DFT results

## wurtzite BeO (P6$_{3}$mc, no. 186), H$_{\mathrm{i}}$, charge -1, atom: Be with 1 H at 1.43 Å and 4 O at 1.68 to 1.85 Å, 1.4 Å from the defect
PBEsol ΔSCF on r²SCAN geometries results
remark: such values missed their lab check, which had only other elements
core-level Be 1s binding-energy shift (relative to the perfect crystal): -0.90 eV